compound  theory  activation barrier relative to the adsorbed reactant [eV]  E$_a$,app (from the gas-phase reactant) [eV]
elementary step cyclo[C(CH$_2$CH$_3$)(SiI$_3$)CHCHCHCH]* → cyclo[C(CH$_2$CH$_3$)(SiI$_2$)CHCHCHCH]* + I* over Si-terminated IrSi(011) (lattice parameters b < a < c)  RPBE//rev-vdW-DF2  0.98  0.91